{"formula": "monoclinic ZrO2", "sg": "P21/c", "case": "Ge on Zr's site next to interstitial O, charge +1, spin 1/2, about C1 symmetry, nucleus: Zr with 8 O at 2.07 to 2.83 Å, 2.21 Å from the atom with the most spin", "xc": "r2SCAN on HSE06 geometries", "remark": "the isotropic part lacks core polarization; in a test radical the isotropic part was over 25% off the all-electron value", "axial ⁹¹Zr hyperfine coupling b (A∥ = a + 2b) [MHz]": -1.27}